First-principles data

compound	symmetry	system	method	remark	result
rutile GeO2	P42/mnm	Si on Ge's site next to a vacancy of Ge, charge -3, spin 1/2, about C1 symmetry, nucleus: Ge with 6 O at 1.77 to 1.95 Å, 3.55 Å from the atom with the most spin	DD-PBE0 on HSE06 geometries	-	⁷³Ge quadrupolar coupling constant 48.9 MHz; N↑ − N↓ in the atom's Voronoi cell 0.000 electrons
aluminum nitride	-	germanium incorporated on the aluminum sublattice adjacent to carbon incorporated on the nitrogen sublattice, charge -1, spin 1/2, about Cs symmetry, nucleus: Ge with 1 C at 1.91 Å and 3 N at 2.02 to 2.05 Å, part of the defect and with the most spin	HSE06	this charge is never the stable one	⁷³Ge quadrupolar coupling constant 92.6 MHz; quadrupolar asymmetry parameter ηQ 0.10; N↑ − N↓ in the atom's Voronoi cell 0.287 electrons; atomic s spin population ρs (PAW sphere) 0.135 electrons; spin-up minus spin-down p occupation in the atom's PAW sphere 0.061 electrons; d-projected spin magnetization within the atom's PAW sphere 0.008 electrons
cubic yttrium oxide	Ia3̄, no. 206	hydrogen interstitial defect adjacent to germanium incorporated on the yttrium sublattice, charge +1, spin 1/2, on the Y site with 6 O at a mean 2.28 Å, about C1 symmetry, nucleus: Ge with 3 O at 1.81 to 1.85 Å, part of the defect and with the most spin	r2SCAN on HSE06 geometries	this charge is never the stable one	⁷³Ge quadrupolar coupling constant -20.1 MHz; N↑ − N↓ in the atom's Voronoi cell 0.334 electrons
4H-silicon carbide	-	germanium incorporated on the silicon sublattice adjacent to boron incorporated on the carbon sublattice, 4H polytype, charge +1, spin 1, on the hexagonal site of Si and the quasi-cubic site of C, about C1 symmetry, nucleus: Ge with 3 C at 1.94 to 1.96 Å and 1 B at 2.04 Å, part of the defect, 2.04 Å from the atom with the most spin	HSE06	the ground state is unsure; the sign means little, as η is near 1	⁷³Ge quadrupolar coupling constant 16.1 MHz; quadrupolar asymmetry parameter ηQ 0.99